Cu2CdSiS4 (#31), (110) surface plane by r2SCAN => E_surf 0.33 J/m^2
AlGe2Si2As (P3m1), (10-16) surface by r2SCAN (remark: may be polar) => E_surf 1.31 J/m^2
aluminum chloride AlCl3 (#167), (11-26) surface plane by r2SCAN => E_surf 0.08 J/m^2
intermetallic Co7Ni8Ga (#65), (310) surface plane by r2SCAN => E_surf 2.27 J/m^2